Calculated properties

Within PW91, a free-standing 2D crystal of TiPbCl3I3 (-0.8% in-plane biaxial strain) (remark: doubtful) is found to have an electron affinity of 4.79 eV.
Within PBE, a sheet of WMoS2Se2 is found to have an electron affinity of 3.88 eV.
A free-standing 2D crystal of BiPS3 was studied in PBEsol, where its electron affinity equals 5.21 eV.
Within r2SCAN, a free-standing 2D crystal of MoWTe4 is found to have an electron affinity of 3.79 eV.